Crystal & Space group & Method & Electron effective mass [electron masses] \\
\hline
Cl6 Fe2 Li1 & C2, no. 5 & r2SCAN+U+rVV10 & 21.00 \\